First-principles data

crystal; space group; system; measured; method; remark; result
orthorhombic CrB; -; uniaxial [010] strain of +2%; -; PET-OMat-S (machine-learned potential); -; lowest optical phonon at the zone centre (negative if imaginary) 277.7 cm⁻¹
hexagonal B6N5P; P-6m2; under 2 GPa pressure; -; GFN1-xTB (tight binding); doubtful: it relaxed to a cell whose proportions differ from the given one's by over 8%; volume 9.7 Å³ per atom
wurtzite SiC; -; -; band gap 3.2 eV (2H); HSE06; -; calculated band gap 3.32 eV
orthorhombic TiZrO4; Cmmm; biaxially strained by +0.5% in the (001) plane; -; LDA; -; hole mass (harmonic mean over directions) 1.964 m_e